{"compound": "a free-standing (112) film of 8 cation layers cut from tetragonal (P42/nmc) ZrO2", "system": "indexed on a 3.6 × 3.6 × 5.2 Å cell, with 1 × (O replaced by NH) on each face per 37 Å² cell", "method": "r2SCAN+rVV10", "remark": "not checked against measurements; it may have no barrier to the lower form; only metastable", "mean bond length of NH bound to 2 cations (at the surface) [Å]": 2.17, "mean Bader charge of NH bound to 2 cations (at the surface) [e]": -1.17, "mean bond length of O bound to 3 cations (at the surface) [Å]": 2.17, "mean Bader charge of O bound to 3 cations (at the surface) [e]": -1.31}